{"compound": "amorphous Si3N4 with 4.3 NH2 and 4.3 NH per nm²", "system": "band of the umbrella of CH3 bonded to Si (3 modes per cell) at the reacting site after the step N-H* + SiMe3(NMe2) → N-SiMe3* + HNMe2, 1.2 nm² cell", "method": "r2SCAN+rVV10", "remark": "not checked against measurements; one small patch, and a learned potential made the glass; the product may have lower forms", "infrared intensity (per cell, field normal to the surface) [km/mol]": 16}
{"compound": "SiO₂(101) (α-cristobalite, 4.9 single silanols/nm²)", "system": "band of the bend of CH bonded to two C and Hf (mixed with the C-C stretch of CH bonded to two C and Hf; the 4th highest in wavenumber of 6 such; 4 modes per cell) at the reacting site after the step O-H* + HfCp2Cl2 → O-Hf(C5H5)2Cl* + HCl, computational cell 1.6 nm² in area", "method": "r2SCAN+rVV10", "remark": "not checked against measurements; the product may have lower forms", "infrared intensity (per cell, field normal to the surface) [km/mol]": 13}
{"compound": "clean p(2×2)-reconstructed Si(100) surface with asymmetric dimers", "system": "band of the antisymmetric Si-C stretch of CH3 bonded to Si (mixed with the rock of CH3 bonded to Si; the lower in wavenumber of 2 such; one mode per cell) at the reacting site after the step SiMe3Cl → SiMe3* + Cl*, computational cell 1.2 nm² in area", "method": "r2SCAN+rVV10", "remark": "not checked against measurements; the product may have lower forms", "infrared intensity (per cell, field normal to the surface) [km/mol]": 0.3}
{"compound": "hydroxylated monoclinic HfO2(001), with 7.6 bridging OH per nm²", "system": "band of the skeletal bend at Hf bonded to six O (mixed with the Mo-O stretch of O bonded to two Hf and Mo; skeletal bend at Mo bonded to Cl and five O; one mode per cell) at the reacting site before the step O-H* + O-MoO2Cl* → (O)2MoO2* + HCl (earlier: MoO2Cl2 binds at O-H and loses Cl as HCl), 1.1 nm² cell", "method": "rev-vdW-DF2", "remark": "not checked against measurements; less sure, as it couples to atoms that were held", "infrared intensity (per cell, field normal to the surface) [km/mol]": 30}
{"compound": "bare molybdenum (110) substrate", "system": "band of the antisymmetric deformation of CH3 bonded to Mo and Si (mixed with the umbrella of CH3 bonded to Mo and Si; the lower in wavenumber of 2 such; 2 modes per cell) at the reacting site before the step F* + SiMe3* → SiMe3F (earlier: SiMe3F dissociates at its bond to F), computational cell 1.1 nm² in area", "method": "rev-vdW-DF2", "remark": "not checked against measurements", "infrared intensity (per cell, field normal to the surface) [km/mol]": 0.6}
{"compound": "hydroxylated α-Al₂O₃(0001) slab bearing 15.3 bridging OH per square nanometer of surface", "system": "band of the bend of OH bonded to two Al and Hf (mixed with the bend of OH bonded to two Al; the higher in wavenumber of 2 such; one mode per cell) at the reacting site before the step O-H* + (O)2HfCl2* → (O)3HfCl* + HCl (earlier: HfCl4 binds at O-H and loses Cl as HCl, then the grafted group loses Cl as HCl to another O-H), computational cell 1.4 nm² in area", "method": "r2SCAN+rVV10", "remark": "not checked against measurements", "infrared intensity (per cell, field normal to the surface) [km/mol]": 0.2}
{"compound": "OH-terminated amorphous InGaZnO₄ (6.9 OH nm⁻²)", "system": "band of the Ga-O stretch of OH bonded to Ga (mixed with the bend of OH bonded to two Zn; the lower in wavenumber of 2 such; 2 modes per cell) at the reacting site before the step O-H* + WF6 → O-WF5* + HF, computational cell 1.2 nm² in area", "method": "r2SCAN+rVV10", "remark": "not checked against measurements; one small patch, and a learned potential made the glass", "infrared intensity (per cell, field normal to the surface) [km/mol]": 25}
{"compound": "Ir(111) surface with a (2×2) overlayer of O in fcc hollows at 0.25 ML coverage", "system": "band of the scissor of CH2 bonded to C and Ir (one mode per cell) at the reacting site after the step Ru(EtCp)2 → C14H17Ru* + H* (Ru(EtCp)2 dissociates at a C-H bond of an ethyl's CH3), computational cell 1.0 nm² in area", "method": "rev-vdW-DF2", "remark": "not checked against measurements; the product may have lower forms", "infrared intensity (per cell, field normal to the surface) [km/mol]": 0.0}